Q: What does ωB97M-V//ωB97X-D3(BJ) give for gaseous CuF(dmap)⁻ (anion of: (1-dimethylamino-2-propoxo)fluorocopper)?
A: The spin multiplicity of the ground state is 1.

Q: What does r2SCAN meta-GGA give for a Ga atom (bonded to 5 O; 3.53 Å from the defect) at interstitial H (charge -1; as H on metal; nearest metals In at 1.8 Å, Ga at 2.2 Å, Ga at 2.7 Å, Zn at 3.1 Å and In at 3.1 Å) in amorphous oxide with a metal composition of In:Ga:Zn = 1:2:1 (remark: not checked against measurements; a learned potential made the glass; usually not the lowest form at this charge; without the cell's charged background, about 0.2 eV higher per unit of positive charge; with the core hole its sign may differ)?
A: The Ga 1s XPS binding energy shift (initial-state approximation) referenced to the mean of all Ga sites in the defect-free film is -0.06 eV and the defect-induced initial-state shift in the Ga 1s binding energy of the same atom is -0.02 eV.

Q: What does LAK on r²SCAN geometries give for an In atom (bonded to 5 O; 2.68 Å from the defect) at an O vacancy (charge +2; the missing O was bonded to 3 In and 1 Zn; nearest metals Zn at 1.9 Å, In at 2.3 Å, In at 2.6 Å, In at 2.7 Å and In at 3.2 Å) in indium zinc oxide (amorphous, 2 In per 1 Zn) (remark: such values missed their lab check, which had only other elements; a learned potential made the glass)?
A: The C_Q (e²qQ/h) of ¹¹⁵In is 265 MHz.

Task: estimate the RPBE on rescaled r²SCAN geometries result for C bound to the Ru vacancy in cubic RuSi (Pm-3m, No. 221) (C neighbouring 2 Si and 3 Ru, vacancy creation included, C from CH4 precursor giving off H2, Ru removed to its elemental phase) (remark: not checked against measurements).
Answer: heat of solution without zero-point correction 5.69 eV and solution energy E_sol with r²SCAN ZPE 5.17 eV

Q: What does DD-PBE0 on HSE06 geometries give for the complex formed by a Si monovacancy and an interstitial H atom in zincblende GeSi (an ordered alloy, charge 0, spin 1/2, about Cs symmetry, nucleus: Ge with 3 Si at 2.39 to 2.40 Å, with the most spin) (remark: the isotropic part lacks core polarization)?
A: The isotropic component of the germanium-73 hyperfine tensor is -132 MHz and the ⁷³Ge dipolar hyperfine constant T (A∥ = a_iso + 2T) is -18.5 MHz.

Task: estimate the r²SCAN molecular dynamics result for the recoil ejection of Cl from the surface of tungsten (110) (clean starting surface, added chlorine coverage 7.1 nm⁻²) (momentum imparted along the outward normal to the topmost atom, Cl, held to the surface by 3 Cl-W bonds, 0.85 nm² surface cell at 0 K) (remark: this method missed its lab check on differences between elements' cohesive energies; the fragment may still share charge with the slab where its flight was stopped; from the kinematics of one elastic head-on hit from behind, so not a sputtering threshold).
Answer: minimum He projectile energy E_min for the threshold recoil 11.4 eV, minimum Ne projectile energy E_min for the threshold recoil 4.49 eV, minimum Ar projectile energy E_min for the threshold recoil 4.17 eV, minimum Kr projectile energy E_min for the threshold recoil 4.97 eV, minimum Xe projectile energy E_min for the threshold recoil 6.21 eV and threshold electron energy for knock-on ejection 63.2 keV

Q: What does r²SCAN on r²SCAN+rVV10 geometries give for a C atom (in C2H4O; bonded to 3 H and C) of reacted MeCHO (turned into C2H6NO (with NH2 from the slab, on Si)) on amorphous Si2N2O with 1.7 NH2, 3.4 OH and 3.4 NH per nm² (at a coverage of 0.85/nm²) (remark: one small patch, and a learned potential made the glass; the surface is metastable, as it has a lower form; other products may be lower)?
A: The atoms-in-molecules (AIM) charge on C in the ground state is -0.01 e, the Bader charge of C with the core hole (hole charge included) is -1.09 e and the increase in the adsorbate's Bader electron population with the core hole (an overestimate of the charge transfer) is 0.21.

Q: What does harmonic transition-state theory on RPBE//rev-vdW-DF2 give for the elementary step CH3O* → HCHO* + H* at the Co/Si-terminated (100) surface of CoSi?
A: The 200 °C forward rate constant, log10(k/s⁻¹) is 5.4, the 300 °C forward rate constant, log10(k/s⁻¹) is 6.6, the 400 °C forward rate constant, log10(k/s⁻¹) is 7.5 and the log10 kb (s⁻¹ per site, unit coverages) at 300 °C is 11.4.